At the HSE06 level, a Mn-for-Ti substitution in rutile (titanium dioxide) (total spin moment of 4 μB in the -1 charge state and 5 μB in the -2 charge state) (remark: depends on the cell's size; the host also self-traps holes; such values missed their lab check) shows an emission width at 0 K (hole capture at charge -2) of 0.55 eV.
At the r2SCAN level, Nb on Ga's site in zinc-blende GaP (F-43m) (net spin 2 μB at charge 0 and 1 μB at charge -1) (remark: the spin is unsure; such values missed their lab check) shows an emission width at 0 K (hole capture at charge -1) of 0.11 eV.
At the DD-r²SCAN level, the H-Y pair (H$_{i}$–Y$_{Hf}$) in monoclinic hafnia (P2$_1$/c, monoclinic) (overall spin moment 1 μB when the defect charge is -1, 0 μB when it is -2, metastable arrangement when it is -1) (remark: one charge is never the lowest (negative U); the pair isn't bound at some charges; such values missed their lab check) shows an emission width at 0 K (electron capture at charge -1) of 0.60 eV.
At the DD-r²SCAN level, the vacancy-Sc pair (Vac$_{Al}$–Sc$_{Al}$) in 2H-aluminum nitride (overall spin moment 2 μB when the defect charge is +1, 3 μB when it is 0, metastable arrangement when it is 0) (remark: the spin is unsure; may be a broken-symmetry spin state; the pair isn't bound at some charges; such values missed their lab check) shows an emission width at 0 K (hole capture at charge 0) of 0.49 eV.
According to r2SCAN, Al on Si's site next to Pt on Si's site in diamond cubic Si (Fd-3m) (net spin 0 μB at charge +1 and 1 μB at charge 0) (remark: such values missed their lab check) has an emission width at 0 K (electron capture at charge +1) of 0.05 eV and an emission width at 0 K (hole capture at charge 0) of 0.08 eV.
At the r2SCAN level, the vacancy-Hf pair (Vac$_{O}$–Hf$_{In}$) in c-indium(III) oxide (In site with O coordination number 6 and average bond distance 2.19 Å, supercell moment 0 μB for charge +3, 1 μB for charge +2) (remark: the pair isn't bound at some charges; the host also self-traps holes; such values missed their lab check) shows an emission width at 0 K (hole capture at charge +2) of 0.39 eV.
At the DD-r²SCAN level, a B vacancy defect in zinc blende boron nitride (total spin moment of 2 μB in the -1 charge state and 1 μB in the -2 charge state) (remark: such values missed their lab check) shows an emission width at 0 K (hole capture at charge -2) of 0.52 eV.
According to HSE06, a Pt-for-Zr substitution in monoclinic zirconium dioxide (total spin moment of 0 μB in the -2 charge state and 1 μB in the -3 charge state) (remark: one charge is never the lowest (negative U); the host also self-traps holes; such values missed their lab check) has an emission width at 0 K (hole capture at charge -3) of 0.64 eV.
According to DD-r²SCAN, a C-for-Al substitution in α-aluminum oxide (total spin moment of 2 μB in the +3 charge state and 1 μB in the +2 charge state) (remark: such values missed their lab check) has an emission width at 0 K (electron capture at charge +3) of 0.79 eV.
According to HSE06, O on C's site in C (Fd-3m) (net spin 1 μB at charge -1 and 0 μB at charge -2) (remark: such values missed their lab check) has an emission width at 0 K (hole capture at charge -2) of 0.15 eV.
At the HISS level, a Sb-for-Ga substitution in cubic gallium arsenide (total spin moment of 0 μB in the +2 charge state and 1 μB in the +1 charge state) (remark: such values missed their lab check) shows an emission width at 0 K (electron capture at charge +2) of 0.15 eV and an emission width at 0 K (hole capture at charge +1) of 0.15 eV.
According to HISS, the P-Mg pair (P$_{C}$–Mg$_{Si}$) in 4H-silicon carbide (on the quasi-cubic site of C and the quasi-cubic site of Si, net spin 1 μB at charge 0 and 0 μB at charge -1) (remark: such values missed their lab check) has an emission width at 0 K (electron capture at charge 0) of 0.45 eV and an emission width at 0 K (hole capture at charge -1) of 0.41 eV.